At the r2SCAN+rVV10 level, InSbSe2 in R-3m, no. 166 shows a magnetic moment of 0.0 μB/atom.
At the r2SCAN+rVV10 level, La4As3S in Cmmm, no. 65 shows a magnetic moment of 0.0 μB/atom.
According to r2SCAN meta-GGA, Ti6WRh5 in Cmmm has a magnetic moment of 0.0 μB/atom.
According to r2SCAN+U, Ga3VO6 in Ia-3, no. 206 has a magnetic moment of 0.0 μB/atom.
According to r2SCANh, CaTi2O5 in Pmmn, no. 59 has a magnetic moment of 0.0 μB/atom.
At the r2SCAN meta-GGA level, X2-Lu2SiO5 in C2/c shows a magnetic moment of 0.0 μB/atom.
According to r2SCAN+rVV10, YRu2SiC in Cmcm, no. 63 has a magnetic moment of 0.0 μB/atom.
At the r2SCAN+rVV10 level, BaZnVF7 in P2_1/c, no. 14 (remark: the magnetic order is undecided) shows a magnetic moment of 0.2 μB/atom.
According to r2SCAN+rVV10, La3AsO in Pm-3m, no. 221 has a magnetic moment of 0.0 μB/atom.
According to r2SCAN meta-GGA, TiCr3Ge2C2 in P3m1 (remark: the magnetic order is undecided) has a magnetic moment of 0.2 μB/atom.
At the r2SCAN meta-GGA level, Pd8Bi2Sb in C2/m, no. 12 shows a magnetic moment of 0.0 μB/atom.
At the r2SCAN+U level, Sc7Cr8RhTe8O48 in P-1, no. 2 shows a magnetic moment of 0.0 μB/atom.
According to r2SCAN meta-GGA, Y2W3Ge4 in Pnma, no. 62 has a magnetic moment of 0.0 μB/atom.
According to r2SCAN meta-GGA, Nb3N2 in R-3c, no. 167 has a magnetic moment of 0.0 μB/atom.
At the r2SCAN meta-GGA level, Ti3C2Sb in P6_3/mmc, no. 194 shows a magnetic moment of 0.0 μB/atom.
At the r2SCAN+rVV10 level, BiBO3 in P2_1/c, no. 14 shows a magnetic moment of 0.0 μB/atom.
At the r2SCAN+rVV10 level, Sc4AlN3 in P63/mmc shows a magnetic moment of 0.0 μB/atom.
According to r2SCAN meta-GGA, Ba3MgNb2O9 in P6_3/mmc, no. 194 has a magnetic moment of 0.0 μB/atom.
According to r2SCAN+rVV10, MgGeTeO6 in P312 has a magnetic moment of 0.0 μB/atom.
At the r2SCAN+rVV10 level, AuAl31Bi16Sb16 in C2, no. 5 shows a magnetic moment of 0.0 μB/atom.
At the r2SCAN meta-GGA level, In6Se7 in P2_1/m, no. 11 shows a magnetic moment of 0.0 μB/atom.
At the r2SCAN+rVV10 level, RbLiMoO4 in Cc, no. 9 shows a magnetic moment of 0.0 μB/atom.
At the vdW-DF-cx level, 1T-TaSe2 shows a magnetic moment of 0.0 μB/atom.
At the r2SCAN+U level, Ba7CaLa16Cu4Pt4O40 in P1 (remark: the magnetic order is undecided) shows a magnetic moment of 0.1 μB/atom.
According to HSE06 hybrid DFT, BiNbO4 in Pnna, no. 52 has a magnetic moment of 0.0 μB/atom.
At the r2SCANh level, ordered Ga0.0625Al1.9375CSe0.5S0.5 in P1, no. 1 shows a magnetic moment of 0.0 μB/atom.
At the r2SCAN+U level, Cu2FeO4 in Imma shows a magnetic moment of 0.0 μB/atom.
At the r2SCAN meta-GGA level, ZrHg3 in Pm-3m, no. 221 shows a magnetic moment of 0.0 μB/atom.
According to r2SCAN meta-GGA, Ba4Nb14O23 in Cmmm, no. 65 has a magnetic moment of 0.0 μB/atom.
At the r2SCAN meta-GGA level, V4GaSnC2 in Pmmn, no. 59 shows a magnetic moment of 0.0 μB/atom.
According to r2SCAN meta-GGA, TaS in P-6m2, no. 187 has a magnetic moment of 0.0 μB/atom.
According to r2SCAN+D4, SiSeS in Ima2, no. 46 has a magnetic moment of 0.0 μB/atom.